Calculated properties

Compound & System & Theory & Grain boundary expansion relative to the clean boundary, measured along the boundary normal [Å] \\
\hline
(110) twin boundary in MnP-type NiSi with interstitial nitrogen & 1.47 solute atoms per nm² & r²SCAN & 0.11 \\